Within optPBE-vdW, the H(i)^0 defect in Ba8ZnGa2 (P-1) (relative to the pure elements, supercell of 33 atoms) (remark: doubtful: it includes the strain energy of another functional's geometry) is found to have a formation energy of -0.75 eV. Within r2SCAN+SOC, RhPtGe2 (Pmn2_1) is found to have a density of states within about 0.2 eV of the Fermi level of 0.164 states/eV per atom. Within GGA-PBEsol, the Na(Zr) defect (site 1 of 3) in HfZr3Sn2N2 (P3m1) (1 out of 12) is found to have a density of states within about 0.4 eV of the Fermi level of 0.441 states/eV per atom. Within r2SCAN+rVV10, the Al(Ga) defect in FeNiGa2 (P4/mmm) (1 out of 16) is found to have a substitution energy of -0.64 eV. Within rMS-RPBEl, the Ga(Si) defect in Ti3FeAl3Si2 (P31m) (1 out of 6) is found to have a density of states within about 0.4 eV of the Fermi level of 0.660 states/eV per atom. Within r²SCAN, the (110) surface of MoPt3 (Pmmm) (9.0 Å film) is found to have a mean distance to the nearest neighbour of 2.659 Å, a distance between the film's outermost nuclei of 6.858 Å and a shortest distance between two atoms of 2.546 Å. Sn2SiGe (P63mc) was studied in GFN1-xTB (tight binding), where its longitudinal speed of sound in a polycrystal equals 4.468 km/s, its transverse speed of sound in a polycrystal equals 2.176 km/s and its elastic Debye temperature equals 240.2 K. The V(Am)^0 defect in americium(III) chloride (AmCl3) (P6_3/m) (supercell size: 24 atoms) was studied in PBEsol+U (remark: doubtful), where its density of states within about 0.4 eV of the Fermi level equals 0.852 states/eV per atom and its spin polarisation near the Fermi level equals 43.69 %. Within GGA-PBEsol, a neutral Ga interstitial in Ba3Ga2 (P4/mbm) (30-atom cell, Ba-rich) is found to have a formation energy of 0.45 eV. the TiGeO4 (110) surface (C2/m) (10.5 Å thick film) was studied in HSE, where its ionization energy equals 8.68 eV. Within r²SCAN, InGa2Al3Sb4P2 (P1) is found to have a volume of 26.8 Å³/atom. The V(F)^0 defect in barium hexafluoroplumbate (BaPbF6) (R-3m) (supercell size: 24 atoms) was studied in PBEsol+D3, where its net spin moment of the cell equals 1 μB and its largest spin moment on one atom equals 0.352 μB. Within PBEsol+U, the Vac(V)^0 defect in barium metavanadate (BaV2O6) (C2/m) (supercell size: 27 atoms) is found to have a net spin moment of the cell of 3 μB and a largest spin moment on one atom of 0.967 μB. Within r²SCAN, Ga7Al3 (C2/m) is found to have a formation energy of 0.12 eV/atom. Within PET-OMat-S (machine-learned potential), the Sn(As) defect in ZrPt5As (P4/mmm) (1 out of 4) is found to have a substitution energy of -0.27 eV. As substituting for Te in Mg2Cd2Se3Te (R3m) (1 in 4) was studied in r²SCAN (remark: doubtful: the moment doesn't fit the electron count, so bands are partly filled on this k-mesh), where its net spin moment of the cell equals 0.556 μB and its largest spin moment on one atom equals 0.174 μB.